Simulation summary

| compound | space group | case | method | remark | result |
|---|---|---|---|---|---|
| Si adatom on single-layer 1T-PtSe2 | - | - | PBEsol | not checked against measurements; the adatom is metastable, as it's lower once it enters or rearranges the surface | atomic adsorption energy with respect to the isolated atom (negative means binding) -3.244 eV |
| zinc-blende InP | F-43m | Ga on P's site, charge 0, spin 1, about C3v symmetry, nucleus: In with 4 P at 2.56 Å, 4.92 Å from the atom with the most spin, mean of 3 alike | DD-PBE0 on HSE06 geometries | the ground state is unsure; the isotropic part lacks core polarization | isotropic hyperfine coupling constant a_iso for ¹¹⁵In -11.7 MHz; b(¹¹⁵In) (A∥ = a + 2b) -0.37 MHz |
| 4H-SiC(11-20) with an adlayer of H | - | neutral O atom on C's site, simulation box cross-sectional area: 1.07 nm2 | RPBE//r2SCAN+rVV10 | r2SCAN+rVV10 missed its lab check; includes a rearrangement of the surface; the dopant has lost some of that site's bonds | segregation energy from the fifth atomic layer to the fourth atomic layer (negative if favourable) 0.05 eV |
| alpha-aluminium oxide | R-3c, No. 167 | substitutional Zn on the Al site neighboring substitutional Ge on the Al site, charge -1, spin 1/2, about C3 symmetry, nucleus: Zn with 6 O at 1.93 to 2.22 Å, part of the defect, 2.8 Å from the atom with the most spin | PBEsol on HSE06 geometries | this charge is never the stable one | eQV_zz/h (⁶⁷Zn) 20.2 MHz; atomic spin population (Voronoi partitioning) -0.001 electrons |
| amorphous In-Ga-Zn-O (In:Ga:Zn = 2:1:3) | - | O atom (bonded to 4 Zn; 3.47 Å from the defect) at an O vacancy (charge 0; the missing O was bonded to 1 Ga and 2 Zn; nearest metals Ga at 1.4 Å, Zn at 1.5 Å, Zn at 2.1 Å, Zn at 3.1 Å and In at 3.5 Å) | LAK on r2SCAN geometries | such values missed their lab check; a learned potential made the glass | C_Q(¹⁷O) 3.10 MHz |
| the gas-phase oxidative addition MoBr4 + CH3CH2I → Mo(C2H5)Br4I | - | - | transition-state theory with Eckart tunneling on PW6B95-D3(BJ)//ωB97X-D3(BJ) (ωB97X-V for some structures) | the same calculation in ωB97M-V missed its lab check on rates; spin-contaminated; needs a change of spin, so may be far slower; may be far slower at low pressure; a path in another spin may be far faster; backside and radical paths weren't searched | log10 of the high-pressure rate constant k∞ (cm³ molecule⁻¹ s⁻¹) on the singlet potential energy surface at T = 100 °C -34.8; log10 of the high-pressure rate constant k∞ (cm³ molecule⁻¹ s⁻¹) on the singlet potential energy surface at T = 200 °C -30.6; log10 of the high-pressure rate constant k∞ (cm³ molecule⁻¹ s⁻¹) on the singlet potential energy surface at T = 300 °C -27.8; log10 of the high-pressure rate constant k∞ (cm³ molecule⁻¹ s⁻¹) on the singlet potential energy surface at T = 400 °C -25.9 |
| silicon-I | - | substitutional S neighboring substitutional Au, charge +1, spin 1, about C3v symmetry, nucleus: Si with 4 Si at 2.35 to 2.36 Å, 5.9 Å from the atom with the most spin, mean of 3 alike | PBEsol on HSE06 geometries | the ground state is unsure; the isotropic part lacks core polarization | ²⁹Si isotropic hyperfine coupling constant -5.16 MHz; ²⁹Si anisotropic HFCC A_aniso (A∥ = A_iso + 2A_aniso) -1.44 MHz |
| substitutional Nb on the Ir site in amorphous Ir45Ta55 | - | averaged over sites | r2SCAN | a learned potential made the glass | Bader effective charge of Nb, positive for electron loss 0.83 e; atomic volume of Nb from Bader analysis 13.9 Å³; local moment on the Nb atom 0 μ_B; separation of the niobium atom from its closest neighbor 2.59 angstrom |
| amorphous Hf2Si2O5N2 | - | reaction Hf-O + HCl → Hf-Cl + H-O of one molecule with one Hf-O bond, at one 2.24 Å bond picked for a low transition state, with the attacked Hf bonded to 3 O and 2 N, and the leaving O to 1 Si and 2 Hf at angles of 110° and 112° to the bond | r2SCAN+rVV10 | this method missed its lab check on reaction energies; a learned potential made the glass; other bonds change too; the search is unsure in glasses with a metal; the molecule falls apart with no barrier; the attacked bond doesn't fully break; includes a lasting rearrangement of the glass | reaction energy ΔE referenced to the isolated molecule and the bare glass, negative if favorable -0.65 eV |
| monoclinic zirconium oxide | - | substitutional Be on the Zr site, charge 0, atom: Be with 3 O at 1.54 to 1.61 Å and 1 Zr at 2.79 Å, part of the defect | PBEsol ΔSCF on r2SCAN geometries | such values missed their lab check, which had only other elements; metastable, as the same atoms form a lower defect | Be 1s BE shift referenced to the beryllium-on-zirconium defect with charge -2 0.75 eV |
| tetragonal germanium oxide | - | substitutional As on the Ge site, total magnetic moment 1 μB for q = 0 and 0 μB for q = -1 | r2SCAN | one charge is never the lowest (negative U); one charge would lose its carrier to a band; from an extrapolated curve; such barriers missed their lab check, and real ones can be far lower | electron capture barrier from Marcus theory (initial charge state 0) 0.25 eV; nonradiative hole capture barrier in the Marcus approximation, charge state -1 before capture 0.81 eV |
| Ru2Al3 | I4/mmm | Sb migration by the vacancy mechanism, on Al's site, paired with a vacancy of Al | r2SCAN | - | net Bader charge of the Sb atom in the transition state -0.29 e; μ(Sb) at the transition state 0 μ_B; relaxation volume at the saddle point 1.6 Å³; shortest Sb–Ru separation in the transition-state geometry 2.56 angstrom; shortest Sb–Al separation in the transition-state geometry 2.66 angstrom |
| amorphous In-Ga-Zn-O (In:Ga:Zn = 1:3:6) | - | O atom (bonded to 2 Ga; to 2 Ga and 1 Zn without the defect; 1.68 Å from the defect) at interstitial H (charge -1; as a hydroxyl; nearest metals Zn at 2.4 Å, Zn at 2.4 Å, Ga at 2.6 Å, In at 2.7 Å and Ga at 3.0 Å) | r2SCAN | not checked against measurements; a learned potential made the glass; metals trap two of the electrons, and in HSE06 such forms are almost never as stable as charge +1; includes a lasting rearrangement of the glass; without the cell's charged background, about 0.2 eV higher per unit of positive charge; with the core hole its sign may differ | initial-state O 1s core-level binding energy shift relative to the O average in the defect-free film -0.02 eV; initial-state oxygen 1s core-electron binding energy minus that of the same atom without the defect -0.47 eV |
| 4H-silicon carbide | - | F interstitial neighboring a Si-on-C antisite, at the k site of C, total magnetic moment 0 μ_B for q = +3 and 1 μ_B for q = +2 | HISS | one charge is never the lowest (negative U) | mass-weighted structural difference ΔQ = (Σ mi ΔR_i²)^½ between charge states +3 and +2 3.50 amu^½ Å; max. atomic displacement, +3/+2 0.40 angstrom |
| zinc-blende GaP | F-43m | Ga on P's site, charge 0, spin 1, about C3v symmetry, nucleus: P with 4 Ga at 2.36 to 2.37 Å, 3.86 Å from the atom with the most spin, mean of 6 alike | HSE06 | the ground state is unsure; the isotropic part lacks core polarization | weakest principal phosphorus-31 hyperfine coupling 21.7 MHz; ³¹P hyperfine parameter Ayy (principal value of intermediate magnitude) 22.6 MHz; ³¹P A-tensor principal component of greatest magnitude 57.0 MHz |
| scission by aqueous H2PO4⁻ of the Ti–N bond in a Ti(OH)3-NHTi(OH)3 cluster modeling the oxidized surface of titanium nitride | - | pathway with the entering group first bound to the metal, at 1 M etchant with 3 more explicit waters | ωB97M-V/SMD//B3LYP-D4 | this method missed its lab check; includes the metal's uptake of water; the metal may hold too few waters; forms with a further bridge, which can be much lower, were left out | relative free energy of the product complex (PC) at 25 °C, with the sum of the isolated reactants set to zero -111.6 kJ mol⁻¹ |
| the reaction TiF2* → TiF* + F* on Al-terminated Al3Ti(110) precovered with 10.7 C per nm² | - | 1.4 nm² cell | r2SCAN+rVV10//rev-vdW-DF2 | the same calculation in rev-vdW-DF2 missed its lab check on clean surfaces' barriers; the layer has a lower arrangement that the search missed; the saddle has no imaginary mode on a rigid slab; the surface itself rearranges; counts from the reactant's rearranged layer; the top may be too high, as its layer is in a higher form than the reactant's; may include a further rebuilding of the surface; the saddle is mainly another motion than the bond's breaking | transition-state destabilization relative to the clean surface, both energies referenced to the gas (positive = less stable) -2.85 eV |
| V_O with added F near the a-Al2O3/a-SiO2 interface | - | 2.6 Å from interface 1 on the amorphous Al2O3 side | HSE06 | one site in one model; this method missed its lab check | Fermi contact coupling of 27Al at the atom carrying the most spin, charge state 0 1299.5 MHz |
| elementary step Rh(CH2CHCH2)(CO)2(ads) → Rh(CH2CHCH2)(CO)(ads) + CO(ads) on MnP-structured RhSi(011) (cell axes b < a < c) terminated by Si, at Si precoverage of 12.6 nm⁻² | - | slab area 1.58 × 10⁻¹⁴ cm² per cell | harmonic transition-state theory on optB88-vdW//rev-vdW-DF2 | the same calculation in rev-vdW-DF2 missed its lab check on clean surfaces' barriers; an adsorbed state may be short-lived; the barrier may be too high, as the path starts above the reactants' lowest state; the search may have missed a lower arrangement of the layer; may be too fast, as any rise to the separated fragments isn't counted | decadic logarithm of the forward rate coefficient in s⁻¹ at 200 °C 3.0; decadic logarithm of the forward rate coefficient in s⁻¹ at 300 °C 4.5; decadic logarithm of the forward rate coefficient in s⁻¹ at 400 °C 5.6 |
| 5-atom nickel cluster supported on β-Si3N4(10-10) bearing 4.5 NH2 and 4.5 NH per square nanometre | - | minimum-energy configuration found, non-reacted with the surface | PBEsol | the same calculation in r2SCAN+rVV10 missed its lab check; may include a change of the surface itself; an atom lies within the surface; rests on an intact structure that is metastable against reacting with the surface; the program warned about an electronic state | cluster binding energy per atom vs. separated adatoms on the surface (positive = bound) 1.00 eV; detachment energy of one atom to an isolated adatom 1.86 eV |
| F-terminated α-cristobalite SiO2(101) (4.9 F/nm²) | - | C atom (bonded to 3 H and N; one of 4 alike) of intact adsorbed SiMe2(NMe2)2, surface coverage 0.61 nm⁻² | r2SCAN ΔSCF on r2SCAN+rVV10 geometries | its lab check passed, but had no case like this | C 1s core-level binding energy (CLBE, from the surface's pre-adsorption vacuum level, aligned to one measured peak) 291.89 eV |
| Ta5N6 | P63/mcm | V on Ta's site, the lowest of the inequivalent sites | r2SCAN | - | QTAIM atomic charge q(V) 1.55 e; atomic magnetic moment of vanadium 1.96 μ_B; Ω_rel -1.8 Å³; minimum V-N distance 2.14 angstrom |
| low-density amorphous InGaZnO4 (5.53 g/cm³) | - | O atom (neighbours Ga at 2.01 Å (which has 4 O), In at 2.08 Å (3 O), In at 2.16 Å (5 O), In at 2.16 Å (5 O); 4.01 Å from the defect) at an O vacancy holding one H (charge 0; as H on metal; the missing O was bonded to 2 In, 1 Ga and 1 Zn; nearest metals Ga at 1.8 Å, In at 2.0 Å, In at 2.5 Å, Zn at 2.6 Å and In at 3.2 Å) | LAK on r2SCAN geometries | a learned potential made the glass; this form is never the stable one in HSE06 | Ns↑ − Ns↓ in the atom's PAW sphere 0.007 electrons; spin-up minus spin-down p occupancy of the atom's PAW sphere 0.073 electrons |
| thermal ALD of RuAl on Al/Ru-terminated RuAl(110) from RuCp2, then AlH(CH3)2 | - | doses: 10 Pa for 2 s then 100 Pa for 10 s, with 5 s purges | a mean-field microkinetic model on rev-vdW-DF2 (worse than guessing on published processes) | this model missed its lab check; the model has no sink for the precursor's carbon, so any that stays limits growth; no growth of RuAl, with solid C favoured; that may be false, as this functional puts deposition too far uphill | net Al growth per cycle at 100 °C 0.00 atoms/nm²; net Ru growth per cycle at 100 °C 0.00 atoms/nm²; net Al growth per cycle at 200 °C 0.0081 atoms/nm²; net Ru growth per cycle at 200 °C 0.00 atoms/nm² |
| rhombohedral lanthanum aluminum oxide | R-3c, No. 167 | substitutional Fe on the Al site, lowest-energy structure taken separately for each charge | DD-r2SCAN | the spin is unsure; not checked against measurements | (+1/0) defect level above the top of the valence band 1.11 eV |
| the reaction Pt(CH3)2(CO)2* → Pt(CH2)(CH3)(CO)2* + H* on Pt(111) | - | - | RPBE//rev-vdW-DF2 | - | reaction barrier measured from the adsorbed reactant 1.19 eV; transition-state energy relative to the gas-phase reactant 0.09 eV |
| 4H-SiC (P63mc) at a substitutional Zn doping level of 7.6×10²⁰/cm³ (1.56% of Si lattice sites) | - | ordered array of neutral impurities on hexagonal (h) sites, 4 nearest-neighbor C, pure host's r2SCAN lattice, local symmetry 3m, spin-orbit coupling neglected | HSE06 on r2SCAN geometries | not checked against measurements; another form is close in energy, and other methods may prefer it | total magnetic moment per dopant 2 μ_B; atom-resolved magnetic moment M(Zn) 0.17 μ_B; moment carried by the atoms neighbouring zinc 0.68 μ_B |
| amorphous In-Ga-Zn-O (In:Ga:Zn = 2:1:1) | - | Ga atom (bonded to 4 O; 2.71 Å from the defect) at interstitial H (charge -1; as H on metal; nearest metals Ga at 1.6 Å, In at 2.6 Å, Ga at 2.7 Å, Zn at 2.7 Å and Ga at 2.8 Å) | r2SCAN | such values missed their lab check; a learned potential made the glass; usually not the lowest form at this charge | NQCC C_Q for Ga-71 23.1 MHz; asymmetry parameter of the nuclear quadrupole interaction 0.89 |
| ordered In0.25Al0.75As | P-43m, No. 215 | substitutional Pb on the In site, ordered phase of the alloy | r2SCAN | - | nearest-neighbor Pb-As distance (charge state -1) 2.82 angstrom; distance of the Pb atom from the lattice site, charge -1 0.05 angstrom |
| amorphous In-Ga-Zn-O (In:Ga:Zn = 1:3:2) | - | O atom (bonded to 1 In and 2 Ga; 3.76 Å from the defect) at an O vacancy (charge 0; the missing O was bonded to 2 Ga and 1 Zn; nearest metals Ga at 1.5 Å, Ga at 1.6 Å, Zn at 1.9 Å, Ga at 3.5 Å and Zn at 3.5 Å) | r2SCAN | not checked against measurements; a learned potential made the glass; with the core hole its sign may differ | initial-state O 1s core-level binding energy shift relative to the O average in the defect-free film -0.12 eV; initial-state oxygen 1s core-electron binding energy minus that of the same atom without the defect -0.09 eV |
| diamond-cubic Ge | Fd-3m | interstitial Mn, at the measured lattice, charge +2, spin 5/2, about Td symmetry | r2SCAN on HSE06 geometries | - | spin population summed over all Ge atoms 0.82 electrons; spin population summed over all Mn atoms 4.18 electrons |
| hafnon (hafnium orthosilicate) | - | substitutional Ti on the Hf site neighboring substitutional Al on the Si site, lowest-energy structure taken separately for each charge | HSE06 | the supercell may bias an open shell's anisotropy; not checked against measurements | slope of the defect formation energy versus biaxial strain in the (001) plane (tensile positive) for charge state 0 106 meV/%; lowest slope of formation energy vs. tensile strain among defect orientations, uniaxial stress along [100], charge 0 18 meV/%; rate of change of the formation energy with uniaxial-stress tensile strain along [100], q = 0, highest value over orientations 83 meV/% |